DFT results

HSE06 at r²SCAN's lattice predicts that a vacancy of Be next to interstitial H in wurtzite BeO in P63mc (charge -1, Cs symmetry) has a H–O bond length at the defect of 0.992 Å and a H···O distance from the defect H atom to the nearest acceptor it points toward of 2.107 Å.

PBEsol at r²SCAN's lattice gives Hᵢ-Y_Ge in α-quartz GeO₂ in P3₁21, trigonal (C1 geometry, q = 0) a H–O bond length at the defect (72-site supercell, single k-point) of 1.009 Å and a H···O distance from the defect's H to the nearest acceptor it faces (72-site supercell, single k-point) of 1.812 Å.

r2SCAN meta-GGA predicts that Hᵢ-Ge_Y in C-type Y₂O₃ (C1 geometry, q = +2) has a H–O bond length at the defect of 0.987 Å, a H···O distance from the defect H atom to the nearest acceptor it points toward of 1.786 Å and a total spin magnetic moment of 0 Bohr magnetons.